When neutral Al on the Mo site (AlMo) (next to 12 Al) in WMo3Cu2Al10 (No. 65) (32-atom cell, from the pure elements) is calculated with PET-OMat-S (machine-learned potential), the formation energy is 1.64 eV.
We ran r²SCAN on a neutral vacant Pt site (Va_{Pt}) (site 1 of 5) in VMoPt14 (No. 123) (32-atom cell, from the pure elements) and found that its formation energy is 0.94 eV.
We ran r²SCAN on a neutral vacant Ge site (VGe) (site 2 of 5) in Ge13Si (No. 146) (42-atom cell, Si-rich) (remark: doubtful) and found that its formation energy is 2.94 eV.
We ran GGA-PBEsol on a neutral vacant O site (VO) (6-fold site) in Ca6NbO8 (No. 139) (30-atom cell, from the pure elements) and found that its formation energy is 7.07 eV.
We ran LDA on neutral As on the Ga site (AsGa) (next to 2 As and 2 Sb) in Ga2Al6As5Sb3 (No. 8) (32-atom cell, from the pure elements) (remark: doubtful: it includes the strain energy of another functional's geometry) and found that its formation energy is 1.60 eV.
We ran GGA-PBEsol on the neutral B interstitial (B_{i}) in NbCo5 (No. 216) (24-atom cell, Nb-rich) and found that its formation energy is 0.16 eV.
We ran r²SCAN on a neutral vacant Sc site (VSc) (next to 3 As, 2 S and 1 Se) in Sc6As3SeS2 (No. 12) (36-atom cell, from the pure elements) and found that its formation energy is 2.30 eV.
When neutral Fe on the Ir site (FeIr) in Fe3IrSi4 (No. 146) (32-atom cell, from the pure elements) is calculated with SevenNet-0 (machine-learned potential), the formation energy is 0.14 eV.
When the neutral H interstitial (H_{i}) in ordered Si0.5Ge0.5 (No. 146) (48-atom cell, Si-rich) is calculated with LDA (remark: doubtful: it includes the strain energy of another functional's geometry), the formation energy is 0.89 eV.
We ran LDA on a neutral vacant Pd site (VPd) (site 1 of 5) in ZrPd14In (No. 123) (32-atom cell, from the pure elements) (remark: doubtful: it includes the strain energy of another functional's geometry) and found that its formation energy is 1.96 eV.
When a neutral vacant Pt site (VPt) in TiPtAl (No. 194) (36-atom cell, from the pure elements) is calculated with HSE (remark: doubtful: it includes the strain energy of another functional's geometry), the formation energy is 3.50 eV.
We ran r²SCAN on neutral Rh on the Pd site (RhPd) in RuRh5Pd2 (No. 139) (32-atom cell, from the pure elements) and found that its formation energy is -0.04 eV.
When neutral S on the Cu site (SCu) (3-fold site) in NaCu4S4 (No. 164) (36-atom cell, from the pure elements) is calculated with r²SCAN, the formation energy is 2.31 eV.
When neutral Ge on the Pt site (GePt) (site 3 of 3) in Ca2Pt4NiGe3 (No. 115) (30-atom cell, from the pure elements) is calculated with r²SCAN+SOC (remark: doubtful: it includes the strain energy of another functional's geometry), the formation energy is 1.04 eV.
We ran r²SCAN+D3(BJ) on neutral Ta on the Sn site (TaSn) (site 2 of 2) in Ta2Sn2S7Se (No. 156) (48-atom cell, from the pure elements) and found that its formation energy is -1.43 eV.
When neutral S on the Se site (SSe) in Pb7S5Se2 (No. 139) (28-atom cell, from the pure elements) is calculated with GGA-PBEsol, the formation energy is -0.06 eV.
We ran r²SCAN on a neutral vacant Br site (VBr) in cubic potassium hexabromoosmate (36-atom cell, from the pure elements) and found that its formation energy is 1.78 eV.
When neutral Sn on the Zn site (SnZn) in BaSnZnSb2 (No. 9) (30-atom cell, from the pure elements) is calculated with AM05 (remark: doubtful: it includes the strain energy of another functional's geometry), the formation energy is 0.46 eV.
When the neutral H interstitial (H_{i}) in V4C3 (No. 65) (28-atom cell, C-rich) is calculated with HSE (remark: doubtful: it includes the strain energy of another functional's geometry), the formation energy is -0.47 eV.
We ran r²SCAN on a neutral vacant Pb site (VPb) in Sr2PbGe2 (No. 65) (30-atom cell, from the pure elements) and found that its formation energy is 1.02 eV.
When a neutral Pd interstitial in Hf2ZrPd4Si4 (C2/m) (33-atom cell, from the pure elements) is calculated with WC (remark: doubtful: it includes the strain energy of another functional's geometry), the formation energy is 2.21 eV.
We ran rev-vdW-DF2 on a neutral vacant C site (VC) (next to 2 Nb, 1 Ti and 3 W) in TiNb2WC2 (No. 6) (24-atom cell, from the pure elements) (remark: doubtful: it includes the strain energy of another functional's geometry) and found that its formation energy is 2.60 eV.
We ran GGA-PBEsol on a neutral vacant Ru site (VRu) (site 4 of 4) in Ti3Ru8Al5 (No. 107) (32-atom cell, from the pure elements) and found that its formation energy is 1.96 eV.
We ran GGA-PBEsol on a neutral vacant Cu site (VCu) (5-fold site) in MgLa2Cu3Zn4 (No. 115) (30-atom cell, from the pure elements) and found that its formation energy is 0.69 eV.